Computed values

compound  symmetry  case  method  remark  classical electron-capture energy barrier from the crossing of the configuration-coordinate curves, initial charge +1 [eV]
wurtzite GaN  P63mc  Pb on Ga's site, net spin 0 μB at charge +1 and 1 μB at charge 0  HISS  from an extrapolated curve; such barriers missed their lab check, and real ones can be far lower  0.00